Computed values

Q: What does r2SCAN give for TiCo4Ni3Si4 (Pm)?
A: The density of states within about 0.4 eV of the Fermi level is 0.657 states/eV per atom.

Q: What does LDA give for hexagonal NiMg<sub>2</sub>?
A: The density of states within about 0.4 eV of the Fermi level is 0.490 states/eV per atom.

Task: estimate the PBE result for RbAu4In2 (I4/mcm) (+1.6% uniaxial strain along [001]) (remark: doubtful).
Answer: density of states within about 0.4 eV of the Fermi level 0.370 states/eV per atom and energy relative to the unstrained cell 2.342 meV/atom

Task: estimate the LDA result for WTa<sub>6</sub>B<sub>7</sub> (C2/m, No. 12) (lattice fixed to that of Ta<sub>6</sub>WC<sub>7</sub>).
Answer: density of states within about 0.4 eV of the Fermi level 0.202 states/eV per atom

Q: What does PBEsol give for TiP (titanium monophosphide) (P6<sub>3</sub>/mmc, No. 194)?
A: The density of states within about 0.4 eV of the Fermi level is 0.843 states/eV per atom, the spin polarisation near the Fermi level is 3.04 % and the largest spin moment on one atom is 0.126 μB.

Task: estimate the r2SCAN result for ordered W<sub>0.25</sub>Mo<sub>0.75</sub>N (P3m1, No. 156) (ordered P3m1 structure with 6% unlike-atom pairs).
Answer: density of states within about 0.4 eV of the Fermi level 0.369 states/eV per atom and energy relative to the P-6m2 order -22.82 meV/atom

Task: estimate the PBE result for AgSbOTe (P3m1).
Answer: density of states within about 0.4 eV of the Fermi level 0.403 states/eV per atom

Q: What does optB88-vdW give for VTaN<sub>2</sub> (P-6, No. 174) (sheared by +3.6% between the [1-100] and [11-20] axes)?
A: The density of states within about 0.4 eV of the Fermi level is 0.231 states/eV per atom.

Q: What does LDA give for ZrTiSi4 (C2/m)?
A: The density of states within about 0.4 eV of the Fermi level is 0.314 states/eV per atom.

Task: estimate the PBE result for V4AlTe8 (F-43m).
Answer: density of states within about 0.4 eV of the Fermi level 0.440 states/eV per atom, spin polarisation near the Fermi level -14.27 % and largest spin moment on one atom 1.277 μB

Task: estimate the TPSS result for Ni<sub>3</sub>PtSi<sub>4</sub> (Pm, No. 6).
Answer: density of states within about 0.4 eV of the Fermi level 0.269 states/eV per atom

Q: What does LDA give for V<sub>2</sub>CuSe<sub>4</sub> (Fd-3m, No. 227) (lattice fixed to that of CuCr<sub>2</sub>Se<sub>4</sub>) (remark: doubtful)?
A: The density of states within about 0.4 eV of the Fermi level is 0.822 states/eV per atom and the spin polarisation near the Fermi level is 64.07 %.